Calculated properties

1. BeO (P4_2/mnm, no. 136), Se-for-O substitution, 1 out of 16: DFT-HSE06 lattice parameter a 4.710 Å, cell length c 2.746 Å, avg. dopant–NN distance (4 neighbors) 2.025 Å, relative change in mean atomic volume 7.601 %
2. Al2NbPd9 (P4/mmm, no. 123), Au-for-Pd substitution (site 2 of 4), 1 out of 36: PET-OMAD-S (machine-learned potential) ΔE_sub 0.1 eV
3. Hg3SeTe5Zn3 (Pm, no. 6), neutral Hg-on-Zn antisite (site 2 of 3), 24-site supercell, all Δμ = 0 relative to the elemental phases: DFT (LDA) (remark: doubtful: it includes the strain energy of another functional's geometry) defect formation energy 0.4 eV
4. Hg5S2Se2Te (I-4m2): DFT-r2SCAN enthalpy of formation -0.2 eV atom⁻¹
5. MnRh3Ga2 (P2/m): PBEsol+DMFT calculated energy gap 0.0 eV
6. Ba3O9Ti4 (R-3m, no. 166), Na-for-Ba substitution (12-fold site), 1 out of 6: SevenNet-l3i5 (machine-learned potential) ΔE_sub 1.2 eV
7. (100)-oriented AuPdV surface (I4mm, no. 107), 11.0 Å thin film: DFT-r2SCAN work function 4.5 eV
8. Rb2Cs2Au8As3P (C222): DFT-r2SCAN volume 34 Å3/atom
9. InPS2Se2 (C2): PET-MAD-S 1.6 (machine-learned potential) volume 27 Å3/atom
10. (101)-oriented Br4Cl2NiRb2 surface (I4/mmm, no. 139), 17.3 Å thin film: r²SCAN+rVV10 EA 5.9 eV
11. AgGe4Ni3Y2 (C222, no. 21), Zn-for-Ge substitution (site 2 of 3), 1 out of 12: DFT-HSE06 (remark: doubtful: it includes the strain energy of another functional's geometry) ΔE_sub 0.4 eV
12. (100)-oriented NdNiSb2 surface (P4/nmm, no. 129), 4.3 Å thin film: DFT-PBEsol average nearest-neighbor distance 2.652 Å, film thickness (nucleus to nucleus) 3.059 Å, smallest interatomic separation 2.506 Å
13. Ti5ZnSb2 (I4/mcm), (101) surface, 6.9 Å film: DFT-HSE06 D(E) averaged from about 0.2 eV below to about 0.2 eV above EF 0.591 states/eV per atom
14. Nb3WS8 (Cm), neutral B interstitial, 36-atom cell: DFT-HSE06 D(E) averaged from about 0.4 eV below to about 0.4 eV above EF 0.325 states/eV per atom
15. (001)-oriented Br4Cu2KLi surface (I222, no. 23), 8.3 Å thin film: HSE12s calculated energy gap 4.1 eV
16. YbB6 (Pm-3m), (110) surface, 11.6 Å film: DFT-r2SCAN (remark: 4f levels left out) calculated energy gap 0.0 eV [observed: bulk YbB6 (Pm-3m): band gap 0.3 eV (approximate, between B 2p valence and Yb 5d conduction states)]
17. BiSeI (P21/m), sheet, 1 layer: HSE06+D3 electron band mass 0.24 m_0
18. (11-20)-oriented C2Hf4SeSn surface (P-6m2, no. 187), 6.7 Å thin film: optPBE-vdW D(E) averaged from about 0.2 eV below to about 0.2 eV above EF 0.602 states/eV per atom
19. Ni2AuCu8, (001) film, about 11 Å thick (on the ordered crystal's own axes), with Pt for the outermost Cu: DFT-HSE06 D(E) averaged from about 0.2 eV below to about 0.2 eV above EF 0.229 states/eV per atom
20. (11-20)-oriented CoNiSi3Ta surface (R3m, no. 160), 7.7 Å thin film: DFT-HSE06 work function 4.6 eV
21. FeSi2 (P4/mmm), Al substituting for Si, 1 in 36: DFT-HSE06 ΔE_sub -0.8 eV
22. BeZnSn2As4 (I-4), (100) surface, 11.4 Å film: HISS+SOC calculated min. direct gap 1.548 eV
23. (010)-oriented Ca2CdPt2 surface (Immm, no. 71), 11.6 Å thin film: BEEF-vdW D(E) averaged from about 0.2 eV below to about 0.2 eV above EF 0.407 states/eV per atom
24. Pd3Si4Sr2Zn (C222, no. 21), Cu-for-Pd substitution (4-fold site), 1 out of 9: DFT-PBEsol D(E) averaged from about 0.4 eV below to about 0.4 eV above EF 0.394 states/eV per atom
25. (100)-oriented P2ScTi2Zr surface (I4mm, no. 107), 7.3 Å thin film: DFT-r2SCAN average nearest-neighbor distance 2.615 Å, film thickness (nucleus to nucleus) 5.874 Å, smallest interatomic separation 2.557 Å
26. Cs2KRbAs6 (Fmm2): HSE12 hole conductivity effective mass (directional harmonic mean) 0.532 m_0
27. FePd7 (Fm-3m, no. 225): N12 D(E) averaged from about 0.4 eV below to about 0.4 eV above EF 1.347 states/eV per atom, spin polarisation in the vicinity of the Fermi level -34.90 %, max. atomic spin moment ms 3.189 μB
28. O6Pt2Sn (C2/m, no. 12), 2D slab, 1 layer thick: r²SCAN+D3(BJ) enthalpy of formation -0.9 eV atom⁻¹
29. Pt2CuAl (P4/mmm), Ta substituting for Al, 1 in 8: r²SCAN+D3(BJ)-ATM ΔE_sub 0.9 eV
30. alpha-CuAlBr4 (P-42c), (101) surface, 15.0 Å film: DFT-PBEsol specific surface energy 0.1 J m⁻²
31. Fe4Si2Zr (P4_2/mnm, no. 136): PBEsol+SOC D(E) averaged from about 0.4 eV below to about 0.4 eV above EF 1.005 states/eV per atom, max. atomic spin moment ms 1.480 μB, maximum on-site orbital magnetic moment (absolute value) 0.056 μB
32. RhAuSn2 (P-3m1), Fe substituting for Rh, 1 in 9: DFT-PBEsol (remark: doubtful) total spin magnetic moment of the cell 1.449 μB